Q: What does hybrid DFT (HSE06) give for TaCu3 [P-6m2]?
A: The elastic stiffness c13 is 88.14 GPa, the elastic stiffness c33 is 210.3 GPa, the elastic stiffness c44 is 43.97 GPa, the isotropic Poisson ratio (VRH) is 0.361, the polycrystalline longitudinal sound velocity is 4.114 km s⁻¹ and the polycrystalline shear wave velocity is 1.921 km s⁻¹.

Task: estimate the DFT (PBEsol) result for Al₆Ge₅ [R3̄c, rhombohedral].
Answer: elastic stiffness c13 38.15 GPa, elastic stiffness c33 162.2 GPa, elastic stiffness c44 36.32 GPa, isotropic Poisson ratio (VRH) 0.258, polycrystalline longitudinal sound velocity 5.704 km s⁻¹ and polycrystalline shear wave velocity 3.258 km s⁻¹